Computed values

In2SiF6 (P63mc) by r2SCAN => ⟨q_Bader⟩(In) 0.97 e, ⟨q_Bader⟩(Si) 3.41 e, ⟨q_Bader⟩(F) -0.89 e
LaPu2I6 (C2/m) by r2SCAN+rVV10 => dNN(Pu–I) 3.15 Å, dNN(La–I) 3.20 Å
BaSrBi4 (Pm) by r2SCAN+rVV10 => interband ε2 at 0.5 eV 19, interband ε2 at 0.75 eV 20, interband ε2 at 1 eV 19, interband ε2 at 1.25 eV 25, interband ε2 at 1.5 eV 23, interband ε2 at 2 eV 22
Hf2TiRh4As4 (Pm) by r2SCAN => ⟨q_Bader⟩(Hf) 1.76 e, ⟨q_Bader⟩(Ti) 1.44 e, ⟨q_Bader⟩(Rh) -0.66 e, ⟨q_Bader⟩(As) -0.58 e
ScVPt2Sn2 (Pmn21) by r2SCAN => ΔE to next VB (same spin) 0.00 eV
LiMoO2 (R-3m) by r2SCAN+U => ⟨q_Bader⟩(Li) 0.91 e, ⟨q_Bader⟩(Mo) 1.84 e, ⟨q_Bader⟩(O) -1.38 e
Ta3NbC (C2/m) by r2SCAN => Ta 5d orbital occupancy per atom 3.9, occupied Ta 5d band center relative to the Fermi level -2.44 eV, Nb 4d orbital occupancy per atom 4.3, occupied Nb 4d band center relative to the Fermi level -1.67 eV, C 2p orbital occupancy per atom 3.3, occupied C 2p band center relative to the Fermi level -4.88 eV
CrF5 (C2/c) by HSE06 => theoretical E_gap 2.4 eV
SnBr2 (Pnma) by r2SCAN+rVV10 => K/μ 2.04, longitudinal sound velocity 2.32 km s⁻¹, vt 1.26 km s⁻¹, average sound velocity 1.41 km s⁻¹, Debye temperature 133 K, minimum lattice thermal conductivity 0.27 W/m-K
Ba12MgAg6 (Im-3) by r2SCAN => Mg atomic magnetic moment μ(Mg) 0.37 μB
IrCuAg (P4/nmm) by r2SCAN => atomic volume 14 Å³ per atom
RhCuAg (P4/nmm) by r2SCAN => plasma energy 5.24 eV, rms band velocity at the Fermi level 4.97 ×10⁵ m/s, ρ0λ product 10.6 ×10⁻¹⁶ Ω m², lowest Drude plasma frequency 4.20 eV, maximum plasma frequency 5.70 eV, resistivity–mean free path product along the best axis 9.20 ×10⁻¹⁶ Ω m²